Computed values

According to HSE, V_La^{×} in trigonal As2BaLaPd2 (P-3m1) (24-atom supercell) has a density of states within about 0.4 eV of the Fermi level of 0.482 states/eV per atom. According to r²SCAN, Ni_Mn in hexagonal CoMn3 (P63/mmc) (1/18 substitution) has a density of states within about 0.4 eV of the Fermi level of 1.039 states/eV per atom.